CuIrNd₂ in P2₁/m, No. 11 / DFT (r2SCAN) / compression modulus: 80 GPa
Cd3ZnSe4 in P-43m, wavelength: 450, thickness: 1000, diameter: 30, bias: 2, gap: HSE06, bands: semilocal / HSE06, with r²SCAN's spin-orbit correction / calculated photodiode Eg: 1.58 eV
Al4C2SeS in I-4, Cr on Al's site / the study of a defect (r²SCAN, along one configuration coordinate) / full width at half height of the defect luminescence band at 300 K: 0.39 eV / HR factor of the defect: 7.5
InPF₆ in R3̄m, No. 166, gap: HSE06 / the Bethe-Salpeter equation (on r²SCAN's bands, from HSE06's gap) / optical gap (first bright exciton, based on the HSE06 fundamental gap): 4.48 eV
Hf₆CN₂ in P3̄1m, No. 162 / DFT (r2SCAN) / compression modulus: 169 GPa
Cu3VO4 in I-42m / r²SCAN+rVV10 / net magnetization: 0.00 Bohr magnetons per atom
Hg2BeTe3 in Cc / r²SCAN+rVV10 / crystal density: 7.33 g/cm3 / energy above the lowest-energy combination of other phases: 17 meV atom⁻¹ / energy of cohesion: 2.37 eV per atom
Ga₂V₅C₃ in R3̄m, No. 166, neutral missing Ga atom / DFT (LDA) / net moment change per monovacancy (ΔM_vac): 0.00 μB